DFT results

amorphous-phase InGaZnO₄, O atom (bonded to 3 In; 2.66 Å from the defect) at an O vacancy holding one H (charge +1; as H on metal; the missing O was bonded to 3 In and 1 Ga; nearest metals Ga at 1.9 Å, In at 2.2 Å, In at 2.4 Å, In at 2.6 Å and Ga at 3.6 Å) by DFT-r2SCAN (remark: such values missed their lab check; a learned potential made the glass) -> ¹⁷O C_Q 5.07 MHz, η (EFG) 0.44